{"compound": "Hg2SiSeS3", "space_group": "P1", "method": "r²SCAN", "frequency of the lowest Γ-point optical mode (negative values denote imaginary frequencies) [1/cm]": 34.32}
{"compound": "In2Ga2PAs3", "space_group": "R3m", "system": "+3% biaxial strain in the (10-10) plane", "method": "PET-OMAD-S (machine-learned potential)", "frequency of the lowest Γ-point optical mode (negative values denote imaginary frequencies) [1/cm]": 37.00}
{"compound": "Mg4AuIn", "space_group": "I422", "method": "GGA-PBEsol", "frequency of the lowest Γ-point optical mode (negative values denote imaginary frequencies) [1/cm]": 66.38}
{"compound": "Ge4Si3C", "space_group": "Pm", "system": "-3.6% biaxial strain in the (100) plane", "method": "r²SCAN", "frequency of the lowest Γ-point optical mode (negative values denote imaginary frequencies) [1/cm]": 56.45}
{"compound": "Al4Se3S2", "space_group": "C2/m", "method": "GGA-PBEsol", "frequency of the lowest Γ-point optical mode (negative values denote imaginary frequencies) [1/cm]": 94.56}
{"compound": "Ba2Zn4AlGaSn2", "space_group": "Amm2", "method": "PET-MAD-S 1.6 (machine-learned potential)", "frequency of the lowest Γ-point optical mode (negative values denote imaginary frequencies) [1/cm]": 31.04}
{"compound": "Cs3H2F", "space_group": "Immm", "system": "-0.75% biaxial strain in the (001) plane", "method": "r²SCAN", "frequency of the lowest Γ-point optical mode (negative values denote imaginary frequencies) [1/cm]": 38.77, "relative permittivity εr (electronic contribution, averaged over directions)": 2.698, "mean long-wavelength refractive index": 1.642}
{"compound": "BaIrRhO6", "space_group": "P312", "system": "-0.5% uniaxial strain along [0001]", "method": "SevenNet-0 (machine-learned potential)", "frequency of the lowest Γ-point optical mode (negative values denote imaginary frequencies) [1/cm]": 82.40}
{"compound": "CdZrSeO6", "space_group": "P312", "system": "on the lattice of CdTiSeO6", "method": "MACE-MPA-0 (machine-learned potential)", "frequency of the lowest Γ-point optical mode (negative values denote imaginary frequencies) [1/cm]": -86.53}
{"compound": "K2PbGeBr6", "space_group": "R3", "method": "DFT-LDA", "remark": "doubtful: it relaxed to a cell whose proportions differ from the given one's by over 8%", "frequency of the lowest Γ-point optical mode (negative values denote imaginary frequencies) [1/cm]": 38.90}
{"compound": "Cd4SSe3", "space_group": "Pm", "system": "+1.6% biaxial strain in the (001) plane, other dimensions held", "method": "r²SCAN", "frequency of the lowest Γ-point optical mode (negative values denote imaginary frequencies) [1/cm]": 37.68}
{"compound": "double perovskite Ba2ScTaO6", "space_group": "Fm-3m", "method": "GGA-PBEsol", "frequency of the lowest Γ-point optical mode (negative values denote imaginary frequencies) [1/cm]": 84.75, "relative permittivity εr (electronic contribution, averaged over directions)": 5.009, "mean long-wavelength refractive index": 2.238, "double refraction (ne − no)": 0.000}
{"compound": "Ga4P3N", "space_group": "R3m", "method": "GGA-PBEsol", "frequency of the lowest Γ-point optical mode (negative values denote imaginary frequencies) [1/cm]": 63.52}
{"compound": "Cd5Se3Te2", "space_group": "Imm2", "system": "-0.8% biaxial strain in the (010) plane", "method": "HSE", "frequency of the lowest Γ-point optical mode (negative values denote imaginary frequencies) [1/cm]": 32.36}
{"compound": "LaGe2NbO8", "space_group": "I-4", "method": "r²SCAN", "frequency of the lowest Γ-point optical mode (negative values denote imaginary frequencies) [1/cm]": 67.34, "isotropic average of the lattice thermal conductivity tensor at 300 K [W m-1 K-1]": 2.529, "lattice thermal conductivity κ⊥ (normal to c) at 300 K [W m-1 K-1]": 2.913, "c-axis component of the lattice thermal conductivity tensor at 300 K [W m-1 K-1]": 1.761, "isotopically pure lattice thermal conductivity κ_pure at 300 K, averaged over x, y and z [W m-1 K-1]": 2.533}
{"compound": "LaZrAs2", "space_group": "R-3m", "method": "GGA-PBEsol", "frequency of the lowest Γ-point optical mode (negative values denote imaginary frequencies) [1/cm]": 118.8, "ab-plane electron-phonon resistivity at 300 K [μΩ cm]": 24.25, "c-axis electron-phonon resistivity at 300 K [μΩ cm]": 25.85, "electron-phonon coupling constant λ": 0.330, "electron mean free path (EMFP) at 300 K [nm]": 6.900}